Simulation summary

formula  system  theory  remark  result
CH3C(CH)N adsorbed on Cu(111)  -  rev-vdW-DF2  -  minimum adsorbate–surface C–Cu distance 1.98 Å; minimum adsorbate–surface N–Cu distance 1.92 Å; adsorbate C–H bond length 1.10 Å; d_max(C-C) within the adsorbate 1.51 Å; adsorbate C–N bond length 1.36 Å
CF2/Cu2O(111) adsorption system with a bare substrate  associative (non-dissociative) adsorption at 0.81 nm⁻²  r2SCAN+rVV10  at best metastable, as a reacted form is lower in r2SCAN+rVV10  shortest C-Cu bond length between adsorbate and surface 1.88 Å; largest Δr(C–F) upon adsorption 0.031 Å